First-principles data

- solid C9H18N3O6Sb (SMILES CN(C)C(=O)[O][Sb]([O]C(=O)N(C)C)[O]C(=O)N(C)C), molecular crystal, space group P21/c, 4 formula units per primitive cell: rev-vdW-DF2 (remark: this method missed its lab check on differences between like compounds; melting and decomposition are ignored; this functional's sublimation energies depend on the pseudopotentials) decimal logarithm of the saturated vapour pressure in Pa at 25 °C -6.5, decimal logarithm of the saturated vapour pressure in Pa at 125 °C -0.2, decimal logarithm of the saturated vapour pressure in Pa at 175 °C 1.9, decimal logarithm of the saturated vapour pressure in Pa at 225 °C 3.5, T<sub>sub</sub>(P<sub>vap</sub> = 1 Torr) 455 K
- solid C15H39N4SbSi3 (SMILES C[Si](C)(C)[N]1CCN2CC[N]([Si](C)(C)C)[Sb]1[N]([Si](C)(C)C)CC2), crystalline molecular solid, R-3 symmetry, primitive-cell Z = 2: rev-vdW-DF2 (remark: this method missed its lab check on differences between like compounds; melting and decomposition are ignored; this functional's sublimation energies depend on the pseudopotentials) decimal logarithm of the saturated vapour pressure in Pa at 25 °C -4.9, decimal logarithm of the saturated vapour pressure in Pa at 100 °C -0.3, decimal logarithm of the saturated vapour pressure in Pa at 150 °C 1.9, decimal logarithm of the saturated vapour pressure in Pa at 200 °C 3.6, T<sub>sub</sub>(P<sub>vap</sub> = 1 Torr) 429 K
- solid C9H27Ge3P (SMILES [CH3][Ge]([CH3])([CH3])[P]([Ge]([CH3])([CH3])[CH3])[Ge]([CH3])([CH3])[CH3]), hypothetical molecular crystal built by substitution into the Si analogue's structure, P21/c, 4 f.u. per primitive cell: r2SCAN+rVV10//rev-vdW-DF2 (remark: the same calculation in rev-vdW-DF2 missed its lab check on differences between like compounds; melting and decomposition are ignored) decimal logarithm of the saturated vapour pressure in Pa at 0 °C -0.7, decimal logarithm of the saturated vapour pressure in Pa at 25 °C 0.7, decimal logarithm of the saturated vapour pressure in Pa at 50 °C 1.9, decimal logarithm of the saturated vapour pressure in Pa at 100 °C 3.7, T<sub>sub</sub>(P<sub>vap</sub> = 1 Torr) 330 K
- solid Cr(C5H5)(allyl)(CO)2, disordered molecular crystal modeled as ordered, space group P21/c, 8 formula units in the primitive cell: PBE0-D4//rev-vdW-DF2 (remark: the same calculation in rev-vdW-DF2 missed its lab check on differences between like compounds; melting and decomposition are ignored; this method overstates metal-organics' vapor pressures, on average over tenfold) decimal logarithm of the saturated vapour pressure in Pa at 25 °C 1.9, decimal logarithm of the saturated vapour pressure in Pa at 75 °C 3.8, decimal logarithm of the saturated vapour pressure in Pa at 125 °C 5.2, T<sub>sub</sub>(P<sub>vap</sub> = 1 Torr) 304 K